Simulation summary

Formula; Space group; System; Method; Result; experiment
ZrAg₂Ga; Fm-3m; -; LDA; "density of states within about 0.2 eV of the Fermi level 0.334 states/eV per atom; mean Fermi velocity 7.045 10⁵ m/s"; -
2H-TaSe₂; -; ε = +2.4% along [1-100], all other strain components zero; HSE06+D3(BJ); calculated band gap 0.0 eV; unstrained TaSe2 (2H, P63/mmc): band gap 0 eV (a metal, no gap)
Sr₂PdAg; P4/mmm; -; PBEsol; "density of states within about 0.2 eV of the Fermi level 0.495 states/eV per atom; mean Fermi velocity 5.730 10⁵ m/s"; -
Ti₄SnC₂Se; P-6m2; under an applied pressure of 10 GPa; r²SCAN; density of states within about 0.2 eV of the Fermi level 0.399 states/eV per atom; -
HfNb3O8; R-3m; -; PBEsol; density of states within about 0.4 eV of the Fermi level 0.638 states/eV per atom; -
ordered Hf₀.₇₅Zr₀.₂₅S₁.₂₅Te₀.₇₅; P3m1; biaxial ε∥ = +1.6%, (0001) plane; r²SCAN+D3(BJ); "lattice constant a 3.803 Å; lattice constant c 24.80 Å; density 6.253 g/cm³; mean distance to the nearest neighbour 2.639 Å; shortest distance from S to its first shell of neighbours 2.538 Å; longest distance from S to its first shell of neighbours 2.578 Å"; -
CaSn2Te3; P-3m1; -; PBEsol; volume 31 Å³ per atom; -
Ca₂LaInS₄; P2/m; biaxial ε∥ = +2.4%, (001) plane; HSE06; calculated smallest direct gap 1.257 eV; -
Ti₃Ga₄; Immm; +2% strain applied along the [100] axis; r²SCAN; "density of states within about 0.2 eV of the Fermi level 0.501 states/eV per atom; energy relative to the unstrained cell 1.979 meV/atom; uniaxial stress, positive in tension 2.328 GPa"; -
Sr2Cu3O5; Cmmm; +1.6% uniaxial strain along [100]; r²SCAN; "density of states within about 0.2 eV of the Fermi level 0.315 states/eV per atom; energy relative to the unstrained cell 1.887 meV/atom; uniaxial stress, positive in tension 2.933 GPa"; -
CdMnSSe; Pmm2; -; SevenNet-l3i5 (machine-learned potential); "shear modulus (Hill average) 12.42 GPa; Young's modulus (Hill average) 34.30 GPa; Poisson's ratio (Hill average) 0.381; longitudinal speed of sound in a polycrystal 3.810 km/s; transverse speed of sound in a polycrystal 1.672 km/s; elastic Debye temperature 189.7 K"; -
ScAl₆BN₈; P3m1; -; PBEsol; formation energy -1.3 eV per atom; -